DFT results

wurtzite-derived Mg2SbN3, face: (1 0 0), atoms: as cut / a search for surface states (r2SCAN) / calculated energy range of the band gap covered by surface states 0.19 eV / calculated energy by which filled surface states extend into the bandgap 0.01 eV / calculated extent of unoccupied surface states into the band gap 0.18 eV
Th3AsN3 in R3m / a search for surface states (r2SCAN) / calculated energy range of the band gap covered by surface states 0.14 eV / calculated energy by which filled surface states extend into the bandgap 0.01 eV / calculated extent of unoccupied surface states into the band gap 0.13 eV